Simulation summary

O10Sr4Th(101) surface (I4/m) was studied in r2SCAN, where its surface energy per unit area equals 0.6 J m⁻². Within r2SCAN+rVV10, F6GaY (R-3) is found to have a bulk modulus of 24 GPa.